TiSSe, sheet, on the lattice of SnSSe; DFT-LDA; calculated E_gap 0.3 eV
WSe2, sheet; HSE06 hybrid DFT; calculated E_gap 2.2 eV